{"formula": "gaseous As(OMe)3", "case": "name: trimethoxyarsine", "xc": "ωB97X-D3(BJ)", "length of the shortest bond between central As and ligand O [Å]": 1.755, "longest center-to-ligand As–O distance [Å]": 1.787, "θ_min(O–As–O) [deg]": 94, "largest O–As–O bond angle [deg]": 101}